Simulation summary

According to r2SCAN+U, LiMo2O4 in P-1 has a V/N of 10.7 Å³ per atom.

According to DFT (r2SCAN), Gd2BiAuO6 in P-1 has a V/N of 14.4 Å³ per atom.